Calculated properties

r²SCAN run on SrLa2Ru (#166) finished: resistivity times mean free path along worst axis = 55.5 ×10⁻¹⁶ Ω m²
r²SCAN + SOC run on Ti5CrRh4 (#123) finished: magnetic anisotropy constant = -0.035 MJ/m³, magnetic anisotropy energy = -0.031 meV per magnetic atom
r²SCAN run on Co2RuIr2 (#164), Ir-193 Mossbauer data finished: quadrupole splitting (Ir) = 0.61 mm/s, field gradient Vzz (Ir) = 3.97 ×10²¹ V/m², field gradient's asymmetry (Ir) = 0.00
r²SCAN with HSE06 band edges run on rhombohedral YOF (R-3m), Gd on Y's site, in the growth that favours it most (remark: further charges may be stable) finished: formation energy with Fermi level at valence band top (charge 0) = 0.03 eV, formation energy with Fermi level at valence band top (charge -1) = 6.20 eV
r²SCAN + SOC run on Ni9CuAl2 (P4/mmm) finished: magnetic anisotropy constant = -0.16 MJ/m³, magnetic anisotropy energy = -0.015 meV per magnetic atom
r²SCAN + SOC run on (NH4)2NaVF6 (C2/m) finished: orbital moments (spins along [−0.10 0 1], V) = -0.041 μB
r²SCAN+rVV10 run on Ba4AuZn (#123) finished: quadrupole coupling size (Zn) = 3.44 MHz, highest NQR line (Zn) = 1.03 MHz
r²SCAN run on Y12Co6Sn (Im-3) finished: mean spins by Hirshfeld partitioning (Co) = 0.82 μB
r²SCAN run on NbAuAl (#107) finished: quadrupole coupling size (Au) = 102 MHz, highest NQR line (Au) = 51.2 MHz
r²SCAN+rVV10 run on C14H12Br2HgN2O4 (#15) finished: field gradient Vzz (Hg) = -27.1 ×10²¹ V/m², field gradient's asymmetry (Hg) = 0.54
r²SCAN run on Ca2AuP (#38) finished: field gradient Vzz (Au) = 45.7 ×10²¹ V/m², field gradient's asymmetry (Au) = 0.22, quadrupole coupling size (Au) = 604 MHz, highest NQR line (Au) = 305 MHz
r²SCAN run on ScNiRhIr (#47), Ir-193 Mossbauer data finished: quadrupole splitting (Ir) = -2.05 mm/s, field gradient Vzz (Ir) = -13.1 ×10²¹ V/m², field gradient's asymmetry (Ir) = 0.29
r²SCAN run on ordered Sr0.5Ca0.5N (#12), evaluated at temperature T = 300 K finished: tunnelling percent of conductivity = 3
r²SCAN + SOC run on CaFe6Ge6 (#191) finished: magnetic anisotropy constant = -0.54 MJ/m³, magnetic anisotropy energy = -0.10 meV per magnetic atom
r²SCAN with HSE06 band edges run on tetragonal SrHfO3 (I4/mcm), interstitial O, in the growth that favours it most (remark: The perfect crystal gains by a distortion that a defect or a carrier set off in another calculation, so it is probably unstable at 0 K, and these numbers are for the undistorted form) finished: formation energy with Fermi level at valence band top (charge +2) = 1.02 eV
r²SCAN run on Ca2IrGe2 (C2/m), 193Ir Mössbauer spectrum finished: quadrupole splitting (Ir) = -1.91 mm/s, field gradient Vzz (Ir) = -12.2 ×10²¹ V/m², field gradient's asymmetry (Ir) = 0.29